| Crystal | System | Method | Remark | Result |
|---|---|---|---|---|
| a free-standing (001) film of 6 cation layers cut from polar orthorhombic (Pca21) HfO2 | polar axis c, with 1 × (NH2⁻ added on the positive face and H⁺ added on the negative face) per 26 Å² cell | one-shot HSE06 on r2SCAN+rVV10 orbitals and geometries | not checked against measurements; rough, as the bare film leaves this phase | energy change from the bare film (per pair of charges put on the faces, taking up NH3, negative if favorable) 0.145 eV |
| t-ZrO2 (110) slab in vacuum (P42/nmc, 2 cation layers) | each surface loses 2 O per 26 Å² cell and gains 2 F per O lost, hkl referred to a 3.6 × 3.6 × 5.2 Å cell | LDA on r2SCAN+rVV10 geometries | not checked against measurements; the film left that phase as it relaxed, and what it became depends on the search; the bare film was held to its symmetry | energy change from the bare film (per O replaced by 2 F, taking up HF and giving off H2O, negative if favorable) -3.592 eV |
| polar o-phase (Pca21) Hf0.5Zr0.5O2 (001) film with 4 layers of metal ions and vacuum on both sides | alternating hafnium and zirconium planes, polar c axis, 2 H2O taken up for every 26 Å² of each face, faces designated by the polarization as cut | one-shot HSE06 on r2SCAN+rVV10 orbitals and geometries | the same calculation in r2SCAN+rVV10 missed its lab check; the film left that phase as it relaxed, and what it became depends on the search; rough, as the bare film leaves this phase | energy change from the bare film (per H2O taken up, negative if favorable) -1.221 eV |